{"formula": "O vacancy holding one H in amorphous Ga-Zn oxide (Ga:Zn = 2:1)", "case": "q = -1, d(H–Ga) = 1.60 Å, d_min(H···O) = 2.46 Å", "xc": "r²SCAN", "remark": "a learned potential made the glass; this method's wavenumbers just missed their lab check", "highest H vibrational frequency in the harmonic approximation [cm⁻¹]": 1716, "net atomic charge of H from Bader analysis [e]": -0.45}
{"formula": "H_O in low-density a-InGaZnO4 (5.53 g/cm³)", "case": "Ga–H–In bridge in charge state +1, Ga–H 1.66 Å, H–In 1.92 Å, min. H···O separation 2.65 Å", "xc": "r²SCAN", "remark": "a learned potential made the glass; this method's wavenumbers just missed their lab check", "highest H vibrational frequency in the harmonic approximation [cm⁻¹]": 1599, "net atomic charge of H from Bader analysis [e]": -0.45}
{"formula": "interstitial H in amorphous In-Ga-Zn-O with an In:Ga:Zn atomic ratio of 10:1:1", "case": "total charge -1, r(H–In)₁ = 1.74 Å, r(H–In)₂ = 1.96 Å, r(H···O) = 2.51 Å to the nearest O", "xc": "r²SCAN", "remark": "a learned potential made the glass; this method's wavenumbers just missed their lab check", "highest H vibrational frequency in the harmonic approximation [cm⁻¹]": 1882, "net atomic charge of H from Bader analysis [e]": -0.40}
{"formula": "interstitial hydrogen in amorphous indium zinc oxide (In:Zn = 1:2)", "case": "Zn–H–In bridge in charge state -1, Zn–H 1.60 Å, H–In 1.96 Å, min. H···O separation 2.39 Å", "xc": "r²SCAN", "remark": "a learned potential made the glass; this method's wavenumbers just missed their lab check", "highest H vibrational frequency in the harmonic approximation [cm⁻¹]": 1771, "net atomic charge of H from Bader analysis [e]": -0.44}
{"formula": "O vacancy holding one H in amorphous In-Zn oxide (In:Zn = 1:5)", "case": "q = -1, d(H–Zn) = 1.79, 1.82, 2.00 Å, shortest d(H–O) = 2.69 Å", "xc": "r²SCAN", "remark": "a learned potential made the glass; this method's wavenumbers just missed their lab check", "highest H vibrational frequency in the harmonic approximation [cm⁻¹]": 1151, "net atomic charge of H from Bader analysis [e]": -0.49}
{"formula": "interstitial H in amorphous In-Ga-Zn oxide (In:Ga:Zn = 3:2:1)", "case": "charge -1, with H bonded to Zn at 1.70 Å, Zn at 1.82 Å, and 2.56 Å from the nearest O", "xc": "r²SCAN", "remark": "a learned potential made the glass; this method's wavenumbers just missed their lab check", "highest H vibrational frequency in the harmonic approximation [cm⁻¹]": 1443, "net atomic charge of H from Bader analysis [e]": -0.46}
{"formula": "V_O containing one H in amorphous In_2Ga_1Zn_2O_x", "case": "Ga–H–In bridge in charge state +1, Ga–H 1.71 Å, H–In 2.12 Å, min. H···O separation 2.56 Å", "xc": "r²SCAN", "remark": "a learned potential made the glass; this method's wavenumbers just missed their lab check", "highest H vibrational frequency in the harmonic approximation [cm⁻¹]": 1333, "net atomic charge of H from Bader analysis [e]": -0.50}
{"formula": "V_O containing one H in amorphous In_1Ga_1Zn_2O_x", "case": "Zn–H–In bridge in charge state +1, Zn–H 1.75 Å, H–In 1.90 Å, min. H···O separation 2.97 Å", "xc": "r²SCAN", "remark": "a learned potential made the glass; this method's wavenumbers just missed their lab check", "highest H vibrational frequency in the harmonic approximation [cm⁻¹]": 1358, "net atomic charge of H from Bader analysis [e]": -0.46}